First-principles data

Si(100)-(2×1) with the dangling bond of every dimer atom saturated by one Cl, surface Si atom (bonded to 3 Si, and to N of the adsorbate; 1.8 Å below the adsorbate-free surface's top heavy atom; one of 2 alike) beside reacted Sn(NMe2)4 (split into C4H12Cl2N2Sn (with Cl2 from the slab, with no bond to the surface) and 2 × C2H6N (on Si)), coverage 0.85 per nm²; HSE06 ΔSCF on r²SCAN+rVV10 geometries (remark: its lab check passed, but had no case like this; other products may be lower); core-level Si 2p3/2 binding energy (from the vacuum level of the adsorbate-free surface, calibrated to one measured line): 105.60 eV; core-level Si 2p3/2 binding-energy shift (relative to the substrate's own line): 0.53 eV
amorphous SiO$_{2}$ surface with F at an areal density of 4.1 atoms/nm², surface Si atom (bonded to 4 O; 2.1 Å below the surface's top heavy atom; one of 2 alike); PBEsol ΔSCF on r²SCAN+rVV10 geometries (remark: its lab check passed, but had no case like this; one small patch, and a learned potential made the glass; the surface is metastable, as it has a lower form); core-level Si 2p3/2 binding energy (from the vacuum level, calibrated to one measured line): 109.39 eV; core-level Si 2p3/2 binding-energy shift (relative to the substrate's own line): 0.14 eV
pristine NiSi(010) in the Pnma setting with b as the smallest lattice parameter, surface Si atom (bonded to 4 Ni and Si, and to O of the adsorbate; 0.1 Å above the adsorbate-free surface's top heavy atom; one of 2 alike) beside reacted O2 (split into 2 × O (on Si)), coverage 0.89 per nm²; PBEsol ΔSCF on r²SCAN+rVV10 geometries (remark: its lab check passed, but had no case like this; the thin slab distorts; the surface is metastable, as it has a lower form; other products may be lower); core-level Si 2p3/2 binding energy (from the Fermi level, calibrated to one measured line): 99.99 eV; core-level Si 2p3/2 binding-energy shift (relative to the substrate's own line): 0.23 eV
β-Si3N4(0001) with 6.0 NH2 and 6.0 NH per nm², surface Si atom (bonded to 3 N, and to O of the adsorbate; 1.4 Å below the adsorbate-free surface's top heavy atom) beside reacted atomic O (turned into H2NO (with NH2 from the slab, on Si)), coverage 0.67 per nm²; HSE06 ΔSCF on r²SCAN+rVV10 geometries (remark: its lab check passed, but had no case like this; other products may be lower); core-level Si 2p3/2 binding energy (from the vacuum level of the adsorbate-free surface, calibrated to one measured line): 105.07 eV; core-level Si 2p3/2 binding-energy shift (relative to the substrate's own line): 0.40 eV
clean Ru(0001), Si atom (bonded to 2 Cl, and to 3 Ru of the surface) of intact adsorbed SiCl2, coverage 0.99 per nm²; RPBE ΔSCF on r²SCAN+rVV10 geometries (remark: its lab check passed, but had no case like this; at best metastable, as a reacted form is lower); core-level Si 2p3/2 binding energy (from the Fermi level, calibrated to one measured line): 100.09 eV
CoSi$_{2}$(111) without adsorbates, its outer trilayer consisting of one Co plane between two Si planes, surface Si atom (bonded to 3 Co and 2 Si, and to Cl of the adsorbate; level with the adsorbate-free surface's top heavy atom; one of 2 alike) beside intact adsorbed InCl3, coverage 0.91 per nm²; RPBE ΔSCF on r²SCAN+rVV10 geometries (remark: its lab check passed, but had no case like this; at best metastable, as a reacted form is lower); core-level Si 2p3/2 binding energy (from the Fermi level, calibrated to one measured line): 99.75 eV; core-level Si 2p3/2 binding-energy shift (relative to the substrate's own line): 0.25 eV
pristine (0001) facet of α-phase Al$_{2}$O$_{3}$, Si atom (in SiH2; bonded to 2 H, and to 3 O of the surface) of reacted SiH2Cl2 (split into SiH2 (on O) and 2 × Cl (on Al)), coverage 0.73 per nm²; PBEsol ΔSCF on r²SCAN+rVV10 geometries (remark: its lab check passed, but had no case like this; other products may be lower); core-level Si 2p3/2 binding energy (from the vacuum level of the adsorbate-free surface, calibrated to one measured line): 106.43 eV